When the Y-Ru-Rh compound Y$_2$RuRh [Fm-3m, cubic] is calculated with r2SCAN, the n(Y 4d) per atom summed over filled states is 2.0, the centre of gravity of the occupied Y 4d states with respect to the Fermi energy is -2.07 eV, the n(Ru 4d) per atom summed over filled states is 7.6, the centre of gravity of the occupied Ru 4d states with respect to the Fermi energy is -1.49 eV, the n(Rh 4d) per atom summed over filled states is 8.4 and the centre of gravity of the occupied Rh 4d states with respect to the Fermi energy is -2.29 eV.
We ran r2SCAN on hafnium titanium nitride (Hf$_{12}$TiN$_7$) [R-3, rhombohedral] and found that its n(Hf 5d) per atom summed over filled states is 2.7, its centre of gravity of the occupied Hf 5d states with respect to the Fermi energy is -2.55 eV, its n(Ti 3d) per atom summed over filled states is 2.5, its centre of gravity of the occupied Ti 3d states with respect to the Fermi energy is -3.46 eV, its n(N 2p) per atom summed over filled states is 4.1 and its centre of gravity of the occupied N 2p states with respect to the Fermi energy is -5.51 eV.